{"compound": "TlAgThSe3", "space_group": "Cmcm", "method": "r2SCAN+rVV10", "electrons per atom (filled shells, Th 5f)": 0.6, "band centre from the valence band top (filled shells, Th 5f) [eV]": -1.18, "electrons per atom (filled shells, Se 4p)": 4.5, "band centre from the valence band top (filled shells, Se 4p) [eV]": -2.03}